the reaction cyclo[C(C(CH)(CH3))CCHC(CH3)(O)CHCH]* + O* → cyclo[C(C(C)(CH3))CCHC(CH3)(O)CHCH]* + OH* on Ru(10-11) was studied in harmonic transition-state theory on RPBE//rev-vdW-DF2, where its log10 of the forward rate constant in s⁻¹ at 200 °C, per site at unit coverages equals -4.7, its log10 of the forward rate constant in s⁻¹ at 300 °C, per site at unit coverages equals -1.5, its log10 of the forward rate constant in s⁻¹ at 400 °C, per site at unit coverages equals 0.7 and its log10 of the reverse reaction rate per site in s⁻¹ at unit coverages and 300 °C equals 2.9.
the reaction Ir(hfac)* + H* → Ir* + Hhfac* on Ir(211) (Hhfac: hexafluoroacetylacetone (enol), hfac: hexafluoroacetylacetonate) was studied in harmonic transition-state theory on optB88-vdW//rev-vdW-DF2 (remark: the same calculation in rev-vdW-DF2 missed its lab check on barriers; the saddle is only one stage's, and another may be higher; DFT didn't follow the whole path), where its log10 of the forward rate constant in s⁻¹ at 200 °C, per site at unit coverages equals -4.5, its log10 of the forward rate constant in s⁻¹ at 300 °C, per site at unit coverages equals -1.4, its log10 of the forward rate constant in s⁻¹ at 400 °C, per site at unit coverages equals 0.8 and its log10 of the reverse reaction rate per site in s⁻¹ at unit coverages and 300 °C equals 3.0.
Within harmonic transition-state theory on RPBE//rev-vdW-DF2, the reaction Ni(iPr-amd)* → Ni(CH3CH(CH3)NC(CH3)NC(CH3)CH3)* + H* on Al/Ni-terminated NiAl(110) (iPr-amd: N,N'-diisopropylacetamidinate) is found to have a log10 of the rate constant of the forward reaction in s⁻¹ at 200 °C of 1.4, a log10 of the rate constant of the forward reaction in s⁻¹ at 300 °C of 3.5, a log10 of the rate constant of the forward reaction in s⁻¹ at 400 °C of 5.0 and a log10 of the reverse reaction rate per site in s⁻¹ at unit coverages and 300 °C of 12.6.
Within harmonic transition-state theory on RPBE//rev-vdW-DF2, CH2CHCHCO(a) → CHCHCHCO(a) + H(a) on the Rh(111) facet is found to have a log10 of the rate constant of the forward reaction in s⁻¹ at 200 °C of 6.9, a log10 of the rate constant of the forward reaction in s⁻¹ at 300 °C of 7.9, a log10 of the rate constant of the forward reaction in s⁻¹ at 400 °C of 8.7, a log10 of the reverse reaction rate per site in s⁻¹ at unit coverages and 300 °C of 8.0 and a log10 of the reactive sticking coefficient at 300 °C of -0.1.
SiCl3* → SiCl2* + Cl* on the Mo/Si-terminated (110) surface of tetragonal MoSi2 was studied in harmonic transition-state theory on r²SCAN+rVV10//rev-vdW-DF2 (remark: the same calculation in rev-vdW-DF2 missed its lab check on barriers), where its log10 of the rate constant of the forward reaction in s⁻¹ at 200 °C equals 13.0, its log10 of the rate constant of the forward reaction in s⁻¹ at 300 °C equals 13.0, its log10 of the rate constant of the forward reaction in s⁻¹ at 400 °C equals 13.0 and its log10 of the reverse reaction rate per site in s⁻¹ at unit coverages and 300 °C equals 11.3.
Within harmonic transition-state theory on r²SCAN+rVV10//rev-vdW-DF2, CH3C(O)CHCCH(a) → CH3CCHCCH(a) + O(a) on the Mo(321) facet (remark: the same calculation in rev-vdW-DF2 missed its lab check on barriers) is found to have a log10 of the rate constant of the forward reaction in s⁻¹ at 200 °C of 10.4, a log10 of the rate constant of the forward reaction in s⁻¹ at 300 °C of 10.8, a log10 of the rate constant of the forward reaction in s⁻¹ at 400 °C of 11.1 and a log10 of the reverse reaction rate per site in s⁻¹ at unit coverages and 300 °C of -3.6.
Within harmonic transition-state theory on rev-vdW-DF2, the elementary step *SiFI → *SiI + *F on the Si/Ti-terminated (131) facet of TiSi2 (C54 structure, a < b < c) (remark: this method missed its lab check on barriers) is found to have a log10 of the rate constant of the forward reaction in s⁻¹ at 200 °C of 11.6, a log10 of the rate constant of the forward reaction in s⁻¹ at 300 °C of 11.8 and a log10 of the rate constant of the forward reaction in s⁻¹ at 400 °C of 12.0.
Within harmonic transition-state theory on r²SCAN+rVV10//rev-vdW-DF2, the reaction Cu(iPr-amd)* → Cu* + iPr-amd* on Al-terminated θ-CuAl2(001) (iPr-amd: N,N'-diisopropylacetamidinate) (remark: the same calculation in rev-vdW-DF2 missed its lab check on barriers; the saddle has no imaginary mode on a rigid slab) is found to have a log10 of the rate constant of the forward reaction in s⁻¹ at 200 °C of 4.6, a log10 of the rate constant of the forward reaction in s⁻¹ at 300 °C of 6.0, a log10 of the rate constant of the forward reaction in s⁻¹ at 400 °C of 7.0 and a log10 of the reactive sticking coefficient at 300 °C of 0.0.
the reaction Mo(NH3)(Cp)* → Mo(NH3)* + (Cp)* on Mo/N-terminated β-Mo2N(001) was studied in harmonic transition-state theory on RPBE//rev-vdW-DF2 (remark: DFT didn't follow the whole path), where its log10 of the rate constant of the forward reaction in s⁻¹ at 200 °C equals 0.5, its log10 of the rate constant of the forward reaction in s⁻¹ at 300 °C equals 2.6, its log10 of the rate constant of the forward reaction in s⁻¹ at 400 °C equals 4.1 and its log10 of the reverse reaction rate per site in s⁻¹ at unit coverages and 300 °C equals 4.4.
the SiCl3F* ⟶ SiCl3* + F* dissociation on the mixed Ru/Si-terminated (110) facet of RuSi (CsCl type) was studied in harmonic transition-state theory on r²SCAN+rVV10//rev-vdW-DF2 (remark: the same calculation in rev-vdW-DF2 missed its lab check on barriers; the path may rise further; only an estimate, as no saddle converged), where its log10 of the rate constant of the forward reaction in s⁻¹ at 200 °C equals 3.5, its log10 of the rate constant of the forward reaction in s⁻¹ at 300 °C equals 5.0, its log10 of the rate constant of the forward reaction in s⁻¹ at 400 °C equals 6.1, its log10 of the reverse reaction rate per site in s⁻¹ at unit coverages and 300 °C equals 0.5 and its log10 of the reactive sticking coefficient at 300 °C equals -7.2.
the reaction Ru(acac)* → Ru* + acac* on Al-terminated RuAl(100) (acac: acetylacetonate) was studied in harmonic transition-state theory on RPBE//rev-vdW-DF2 (remark: no saddle, and the path may rise further), where its log10 of the rate constant of the forward reaction in s⁻¹ at 200 °C equals 9.6, its log10 of the rate constant of the forward reaction in s⁻¹ at 300 °C equals 10.2 and its log10 of the rate constant of the forward reaction in s⁻¹ at 400 °C equals 10.5.
Within harmonic transition-state theory on rev-vdW-DF2, the reaction HCO* → CO* + H* on Ni/Si-terminated NiSi(111) (remark: this method missed its lab check on barriers; a much lower path may exist) is found to have a log10 of the rate constant of the forward reaction in s⁻¹ at 200 °C of 0.2, a log10 of the rate constant of the forward reaction in s⁻¹ at 300 °C of 2.7, a log10 of the rate constant of the forward reaction in s⁻¹ at 400 °C of 4.5 and a log10 of the reverse reaction rate per site in s⁻¹ at unit coverages and 300 °C of 5.1.